According to rev-vdW-DF2, bond scission in Ta(CH3)3(NH2)Cl2* to give Ta(CH3)2(NH2)Cl2* and CH3* on the N-terminated ε-TaN(10-11) slab (remark: this method missed its lab check; a bond is so stretched that an adsorbate may be little more than its pieces; a pose with a barely broken bond is lower; no saddle was found on the path; further bonds break past the saddle) has a barrier along the proposed path, relative to the adsorbed reactant of 0.00 eV.